Computed values

At the r2SCAN level, hexagonal Sc₄GeC₂Bi [P-6m2, hexagonal] shows a density of states at the Fermi level of 0.33 per eV per atom.